Simulation summary

At the r2SCAN level, an O atom (bonded to 1 In, 1 Ga and 1 Zn; 3.59 Å from the defect) at interstitial H (charge -1; as H on metal; nearest metals In at 1.8 Å, Zn at 2.1 Å, In at 2.8 Å, Ga at 3.1 Å and Zn at 3.3 Å) in amorphous InGaZnO4 (cooled at 270 K/ps) (remark: not checked against measurements; a learned potential made the glass; usually not the lowest form at this charge; includes a lasting rearrangement of the glass; without the cell's charged background, about 0.2 eV higher per unit of positive charge; with the core hole its sign may differ) shows an initial-state ΔBE(O 1s) vs. the O mean in the defect-free film of -0.15 eV and an O 1s binding energy shift without final-state effects, relative to the same atom in the absence of the defect of 0.01 eV.

At the r2SCAN level, an O atom (bonded to 2 In, 1 Ga and 1 Zn; 2.83 Å from the defect) at an O vacancy (charge +2; the missing O was bonded to 4 In; nearest metals In at 2.3 Å, In at 2.3 Å, In at 2.6 Å, In at 2.6 Å and In at 3.3 Å) in amorphous 4:2:3 indium-gallium-zinc oxide (remark: not checked against measurements; a learned potential made the glass; without the cell's charged background, about 0.2 eV higher per unit of positive charge; with the core hole its sign may differ) shows an initial-state ΔBE(O 1s) vs. the O mean in the defect-free film of 0.12 eV and an O 1s binding energy shift without final-state effects, relative to the same atom in the absence of the defect of 0.26 eV.

At the r2SCAN level, an O atom (bonded to 4 In; 3.81 Å from the defect) at an O vacancy (charge +2; the missing O was bonded to 3 In; nearest metals In at 2.1 Å, In at 2.1 Å, In at 2.3 Å, In at 3.5 Å and In at 3.6 Å) in In2O3 in the amorphous state (remark: not checked against measurements; a learned potential made the glass; includes a lasting rearrangement of the glass; without the cell's charged background, about 0.2 eV higher per unit of positive charge; with the core hole its sign may differ) shows an initial-state ΔBE(O 1s) vs. the O mean in the defect-free film of 0.44 eV and an O 1s binding energy shift without final-state effects, relative to the same atom in the absence of the defect of 0.22 eV.

According to r2SCAN, an O atom (bonded to 1 In, 1 Ga and 1 Zn; to 2 In, 1 Ga and 1 Zn without the defect; 3.49 Å from the defect) at interstitial H (charge +1; as a hydroxyl; nearest metals Zn at 2.3 Å, Zn at 2.3 Å, In at 2.6 Å, Ga at 2.8 Å and In at 3.0 Å) in amorphous 2:1:1 indium-gallium-zinc oxide (remark: not checked against measurements; a learned potential made the glass; without the cell's charged background, about 0.2 eV higher per unit of positive charge; with the core hole its sign may differ) has an initial-state ΔBE(O 1s) vs. the O mean in the defect-free film of 0.73 eV and an O 1s binding energy shift without final-state effects, relative to the same atom in the absence of the defect of 0.18 eV.

At the r2SCAN level, an O atom (bonded to 2 Ga and 1 Zn; 2.69 Å from the defect) at interstitial H (charge -1; as H on metal; nearest metals Ga at 1.6 Å, Ga at 2.2 Å, Ga at 3.0 Å, Zn at 3.1 Å and Zn at 3.3 Å) in amorphous Ga-Zn-O with Ga:Zn = 1:1 (remark: not checked against measurements; a learned potential made the glass; usually not the lowest form at this charge; without the cell's charged background, about 0.2 eV higher per unit of positive charge; with the core hole its sign may differ) shows an initial-state ΔBE(O 1s) vs. the O mean in the defect-free film of 0.07 eV and an O 1s binding energy shift without final-state effects, relative to the same atom in the absence of the defect of -0.27 eV.

According to r2SCAN, an O atom (bonded to 2 In and 2 Zn; 2.68 Å from the defect) at an O vacancy holding two H (charge +2; as one H on metal and a hydroxyl; the missing O was bonded to 1 In and 3 Zn; nearest metals In at 2.0 Å, Zn at 2.1 Å, Zn at 2.3 Å, Zn at 2.8 Å and Zn at 3.1 Å) in amorphous In-Ga-Zn oxide (In:Ga:Zn = 3:1:1) (remark: not checked against measurements; a learned potential made the glass; without the cell's charged background, about 0.2 eV higher per unit of positive charge; with the core hole its sign may differ) has an initial-state ΔBE(O 1s) vs. the O mean in the defect-free film of 0.25 eV and an O 1s binding energy shift without final-state effects, relative to the same atom in the absence of the defect of 0.45 eV.

At the r2SCAN level, an O atom (bonded to 2 In and 1 Ga; 3.04 Å from the defect) at an O vacancy holding two H (charge +2; as one H on metal and a hydroxyl; the missing O was bonded to 4 In; nearest metals In at 2.0 Å, In at 2.2 Å, In at 2.3 Å, In at 2.5 Å and Ga at 3.5 Å) in amorphous 3:1:2 indium-gallium-zinc oxide (remark: not checked against measurements; a learned potential made the glass; includes a lasting rearrangement of the glass; without the cell's charged background, about 0.2 eV higher per unit of positive charge; with the core hole its sign may differ) shows an initial-state ΔBE(O 1s) vs. the O mean in the defect-free film of -0.10 eV and an O 1s binding energy shift without final-state effects, relative to the same atom in the absence of the defect of 0.26 eV.

At the r2SCAN level, an O atom (bonded to 3 In and 1 Zn; 2.97 Å from the defect) at interstitial H (charge +1; as a hydroxyl; nearest metals Zn at 2.5 Å, In at 2.5 Å, In at 2.7 Å, In at 2.7 Å and In at 2.8 Å) in amorphous In-Zn oxide (In:Zn = 1:2) (remark: not checked against measurements; a learned potential made the glass; without the cell's charged background, about 0.2 eV higher per unit of positive charge; with the core hole its sign may differ) shows an initial-state ΔBE(O 1s) vs. the O mean in the defect-free film of 0.11 eV and an O 1s binding energy shift without final-state effects, relative to the same atom in the absence of the defect of 0.13 eV.

At the r2SCAN level, an O atom (bonded to 1 In, 1 Ga and 2 Zn; 3.37 Å from the defect) at interstitial H (charge -1; as a hydroxyl; nearest metals In at 2.5 Å, In at 2.6 Å, In at 2.8 Å, Zn at 2.8 Å and Ga at 3.0 Å) in amorphous 1:1:2 indium-gallium-zinc oxide (remark: not checked against measurements; a learned potential made the glass; metals trap two of the electrons, and in HSE06 such forms are almost never as stable as charge +1; includes a lasting rearrangement of the glass; without the cell's charged background, about 0.2 eV higher per unit of positive charge; with the core hole its sign may differ) shows an initial-state ΔBE(O 1s) vs. the O mean in the defect-free film of -0.11 eV and an O 1s binding energy shift without final-state effects, relative to the same atom in the absence of the defect of 0.15 eV.

According to r2SCAN, an O atom (bonded to 2 In and 2 Zn; to 2 In and 1 Zn without the defect; 3.82 Å from the defect) at interstitial H (charge -1; as a hydroxyl; nearest metals In at 2.7 Å, In at 2.7 Å, In at 2.9 Å, In at 3.1 Å and Zn at 3.1 Å) in amorphous In-Zn-O with In:Zn = 1:1 (remark: not checked against measurements; a learned potential made the glass; it may ionize in a larger cell; metals trap two of the electrons, and in HSE06 such forms are almost never as stable as charge +1; includes a lasting rearrangement of the glass; without the cell's charged background, about 0.2 eV higher per unit of positive charge; with the core hole its sign may differ) has an initial-state ΔBE(O 1s) vs. the O mean in the defect-free film of -0.20 eV and an O 1s binding energy shift without final-state effects, relative to the same atom in the absence of the defect of 0.03 eV.

At the r2SCAN level, an O atom (bonded to 1 In and 2 Ga; 3.20 Å from the defect) at an O vacancy (charge 0; the missing O was bonded to 1 In and 2 Ga; nearest metals Ga at 1.6 Å, In at 2.2 Å, Ga at 3.1 Å, Ga at 3.7 Å and In at 3.8 Å) in amorphous In-Ga-O with In:Ga = 1:1 (remark: not checked against measurements; a learned potential made the glass; with the core hole its sign may differ) shows an initial-state ΔBE(O 1s) vs. the O mean in the defect-free film of -0.01 eV and an O 1s binding energy shift without final-state effects, relative to the same atom in the absence of the defect of 0.01 eV.

According to r2SCAN, an O atom (bonded to 3 Ga; 3.23 Å from the defect) at interstitial H (charge -1; as H on metal; nearest metals Ga at 1.6 Å, Zn at 1.8 Å, Ga at 2.9 Å, Ga at 3.2 Å and Zn at 3.2 Å) in amorphous Ga-Zn-O with Ga:Zn = 2:1 (remark: not checked against measurements; a learned potential made the glass; usually not the lowest form at this charge; includes a lasting rearrangement of the glass; without the cell's charged background, about 0.2 eV higher per unit of positive charge; with the core hole its sign may differ) has an initial-state ΔBE(O 1s) vs. the O mean in the defect-free film of 0.78 eV and an O 1s binding energy shift without final-state effects, relative to the same atom in the absence of the defect of -0.15 eV.

According to r2SCAN, an O atom (bonded to 3 In and 1 Ga; 3.73 Å from the defect) at interstitial H (charge -1; as H on metal; nearest metals In at 1.9 Å, In at 2.0 Å, Ga at 2.8 Å, Ga at 3.0 Å and In at 3.3 Å) in amorphous 2:2:1 indium-gallium-zinc oxide (remark: not checked against measurements; a learned potential made the glass; usually not the lowest form at this charge; without the cell's charged background, about 0.2 eV higher per unit of positive charge; with the core hole its sign may differ) has an initial-state ΔBE(O 1s) vs. the O mean in the defect-free film of -0.28 eV and an O 1s binding energy shift without final-state effects, relative to the same atom in the absence of the defect of -0.29 eV.

At the r2SCAN level, an O atom (bonded to 4 Zn; 3.65 Å from the defect) at interstitial H (charge -1; as a hydroxyl; nearest metals Zn at 2.5 Å, Zn at 2.5 Å, Zn at 2.6 Å, Zn at 2.6 Å and Zn at 3.1 Å) in amorphous Ga-Zn-O with Ga:Zn = 1:5 (remark: not checked against measurements; a learned potential made the glass; metals trap two of the electrons, and in HSE06 such forms are almost never as stable as charge +1; includes a lasting rearrangement of the glass; without the cell's charged background, about 0.2 eV higher per unit of positive charge; with the core hole its sign may differ) shows an initial-state ΔBE(O 1s) vs. the O mean in the defect-free film of -0.29 eV and an O 1s binding energy shift without final-state effects, relative to the same atom in the absence of the defect of 0.09 eV.

At the r2SCAN level, an O atom (bonded to 1 In and 2 Ga; 3.76 Å from the defect) at interstitial H (charge -1; as H on metal; nearest metals Ga at 1.7 Å, Ga at 1.8 Å, Ga at 2.3 Å, Ga at 2.8 Å and In at 3.3 Å) in amorphous In-Ga-O with In:Ga = 1:5 (remark: not checked against measurements; a learned potential made the glass; usually not the lowest form at this charge; without the cell's charged background, about 0.2 eV higher per unit of positive charge; with the core hole its sign may differ) shows an initial-state ΔBE(O 1s) vs. the O mean in the defect-free film of -0.60 eV and an O 1s binding energy shift without final-state effects, relative to the same atom in the absence of the defect of -0.11 eV.

At the r2SCAN level, an O atom (bonded to 2 Ga and 2 Zn; 3.19 Å from the defect) at interstitial H (charge +1; as a hydroxyl; nearest metals Zn at 2.4 Å, Ga at 2.6 Å, Ga at 2.6 Å, Zn at 2.8 Å and Zn at 2.8 Å) in amorphous Ga-Zn oxide (Ga:Zn = 5:1) (remark: not checked against measurements; a learned potential made the glass; without the cell's charged background, about 0.2 eV higher per unit of positive charge; with the core hole its sign may differ) shows an initial-state ΔBE(O 1s) vs. the O mean in the defect-free film of 0.08 eV and an O 1s binding energy shift without final-state effects, relative to the same atom in the absence of the defect of -0.01 eV.

At the r2SCAN level, an O atom (bonded to 3 In and 1 Zn; 3.36 Å from the defect) at an O vacancy holding one H (charge -1; as H on metal; the missing O was bonded to 3 In and 1 Zn; nearest metals Zn at 1.8 Å, In at 1.8 Å, In at 2.2 Å, Zn at 2.9 Å and In at 3.2 Å) in amorphous In-Zn-O with In:Zn = 2:1 (remark: not checked against measurements; a learned potential made the glass; it may ionize in a larger cell; metals trap two of the electrons, and in HSE06 such forms are almost never as stable as charge +1; without the cell's charged background, about 0.2 eV higher per unit of positive charge; with the core hole its sign may differ) shows an initial-state ΔBE(O 1s) vs. the O mean in the defect-free film of 0.30 eV and an O 1s binding energy shift without final-state effects, relative to the same atom in the absence of the defect of 0.10 eV.

At the r2SCAN level, an O atom (bonded to 2 In, 1 Ga and 1 Zn; 3.61 Å from the defect) at interstitial H (charge -1; as H on metal; nearest metals In at 1.9 Å, In at 2.0 Å, Ga at 2.8 Å, Ga at 3.0 Å and In at 3.1 Å) in amorphous 10:1:1 indium-gallium-zinc oxide (remark: not checked against measurements; a learned potential made the glass; usually not the lowest form at this charge; without the cell's charged background, about 0.2 eV higher per unit of positive charge; with the core hole its sign may differ) shows an initial-state ΔBE(O 1s) vs. the O mean in the defect-free film of 0.78 eV and an O 1s binding energy shift without final-state effects, relative to the same atom in the absence of the defect of -0.06 eV.

According to r2SCAN, an O atom (neighbours Ga at 1.91 Å (which has 3 O), Ga at 1.94 Å (4 O), Zn at 2.02 Å (4 O), Zn at 2.04 Å (5 O); 2.7 Å from the defect) at interstitial H (charge -1; as H on metal; nearest metals Ga at 1.6 Å, In at 2.4 Å, Zn at 2.9 Å, Ga at 2.9 Å and Ga at 3.0 Å) in amorphous In-Ga-Zn oxide (In:Ga:Zn = 1:3:6) (remark: not checked against measurements; a learned potential made the glass; usually not the lowest form at this charge; without the cell's charged background, about 0.2 eV higher per unit of positive charge; with the core hole its sign may differ) has an initial-state ΔBE(O 1s) vs. the O mean in the defect-free film of 0.68 eV and an O 1s binding energy shift without final-state effects, relative to the same atom in the absence of the defect of -0.24 eV.